First-principles data

BSCl (Pnma), (310) slab
functional: r2SCAN+rVV10
E_surf: 0.2 J m-2

AuInS2 (P4_2/m), (211) slab
functional: HSE06, as a correction to r2SCAN+rVV10
ionisation energy calculated with HSE06: 6.91 eV
E_vac − E_CBM (HSE06, most stable face): 3.20 eV

CsThIr4Ge4 (P4/mmm)
functional: r2SCAN
crystallographic density Dx: 10.89 g/cc
energy above the convex hull of competing phases: 83 meV per atom
crystal binding energy relative to isolated atoms: 5.59 eV per atom
N(EF): 0.69 per eV per atom

LiBeSb (P4/nmm)
functional: r2SCAN
enthalpy of formation: -0.3 eV per atom

La2Nb2O7Br2 (P4_2/m)
functional: r2SCAN
crystallographic density Dx: 5.62 g/cc
energy above the convex hull of competing phases: 53 meV per atom
crystal binding energy relative to isolated atoms: 6.38 eV per atom

MgZn4S5 (Imm2)
functional: r2SCAN
cell volume per atom: 19 Å3/atom

LaRhO3 (Pnma), (301) slab
functional: PBEsol
remark: may be polar
E_surf: 1.5 J m-2

ZnAlAsS (Pmn2_1)
functional: r2SCAN
magnetic moment per atom: 0.0 μ_B/atom